compound; space group; theory; remark; formation energy [eV/atom]
PbGe3Se2Te2; Cm, monoclinic; LDA; -; -0.2
AlCdAsS; R3m, rhombohedral; GGA-PBEsol; -; -0.6
AcLaLi4KCsAs4; Cm, monoclinic; GGA-PBEsol; -; -0.9
AgH4MoNO4; I-4, tetragonal; LDA; doubtful: it includes the strain energy of another functional's geometry; -1.1